Computed values

r²SCAN predicts that a nickel substitutional on cadmium in chalcopyrite CdSiAs2 (1 in 8) has a net spin moment of the cell of 1.924 μB and a largest spin moment on one atom of 1.031 μB.

r2SCAN+D3(BJ)-ATM gives a sulfur substitutional on bromine (next to 2 Ca) in Rb2CaBr4 (C2/m) (1 in 20) a net spin moment of the cell of 1 μB and a largest spin moment on one atom of 0.753 μB.

r²SCAN gives a neutral Br-on-Sb antisite in Ca3SbBr3 (Pm-3m) (28-atom cell) (remark: doubtful) a net spin moment of the cell of 0.100 μB and a largest spin moment on one atom of 0.004 μB.

GGA-PBEsol gives neutral manganese on the selenium site in CuMn2InSe4 (I-42m) (32-atom cell) (remark: doubtful: the moment doesn't fit the electron count, so bands are partly filled on this k-mesh) a net spin moment of the cell of 4.334 μB and a largest spin moment on one atom of 4.071 μB.

vdW-DF-C09 predicts that an antimony substitutional on tellurium in MnTe (I-4m2) (1 in 16) (remark: doubtful) has a net spin moment of the cell of 0.243 μB and a largest spin moment on one atom of 4.133 μB.

DFT-LDA predicts that a mercury substitutional on silver in AgAlTe2 (I-42d) (1 in 8) (remark: doubtful) has a net spin moment of the cell of 0.476 μB and a largest spin moment on one atom of 0.093 μB.

r2SCAN+D3(BJ)-ATM predicts that an arsenic substitutional on selenium (site 1 of 2) in Ga2SeS (Pmn21) (1 in 8) (remark: doubtful) has a net spin moment of the cell of 0.222 μB and a largest spin moment on one atom of 0.044 μB.

r2SCAN-L predicts that Re substituting for Ge in Ag2CdGeS4 (Pmn21) (1 in 4) has a net spin moment of the cell of 1 μB and a largest spin moment on one atom of 0.597 μB.